formula	case	method	remark	mean nearest-neighbor distance of Ta [Å]	shortest nearest-neighbor distance of Ta [Å]	longest nearest-neighbor distance of Ta [Å]	displacement of Ta from the lattice site [Å]	mean nearest-neighbor distance of the replaced atom in the undoped host [Å]
SnO2:Ta (P42/mnm, 4.17% of the Sn sublattice, [Ta] = 1.1×10²¹ cm⁻³)	periodic array of neutral dopants, at the undoped r2SCAN lattice, site symmetry mmm	r²SCAN	not checked against measurements	1.997	1.993	2.004	0.00	2.064